Calculated properties

With DFT-r2SCAN, we obtain for ZrNb2B6 (P6/mmm) a colour CIELAB (L*) of 80, a colour CIELAB (a*) of 3, a colour CIELAB (b*) of 15 and a colour CIELAB (C*) of 16.
With DFT-r2SCAN, we obtain for Ba3Au2Ge4 (C2/m) a volume of 28 Å³/atom.